First-principles data

| Crystal | Symmetry | Functional | Electric field gradient Vzz at F [×10²¹ V/m²] | Electric field gradient asymmetry η at the fluorine nucleus |
|---|---|---|---|---|
| rhombohedral Mg2(BO3)F | No. 167 | r2SCAN meta-GGA | 4.84 | 0.00 |